Ge2SiC (Pmm2) (at 2.5 GPa) was studied in GGA-PBEsol, where its density of states N(E) averaged over approximately E_F ± 0.4 eV equals 0.145 states/eV per atom.
Sb (Im-3m) was studied in DFT-LDA (remark: doubtful), where its density of states N(E) averaged over approximately E_F ± 0.4 eV equals 0.609 states/eV per atom.
rhombohedral Co3Ni2Si10 (R-3m) (ε_biax = -4.5% in the (11-20) plane, all other strains zero) was studied in GGA-PBEsol, where its density of states N(E) averaged over approximately E_F ± 0.4 eV equals 0.187 states/eV per atom.
trigonal Au5Hg (P3m1) was studied in GGA-PBE, where its density of states N(E) averaged over approximately E_F ± 0.4 eV equals 0.300 states/eV per atom.